DFT results

compound  space group  theory  enthalpy of formation [eV per atom]
MgPbZn4S6  R3m  DFT (PBEsol)  -0.8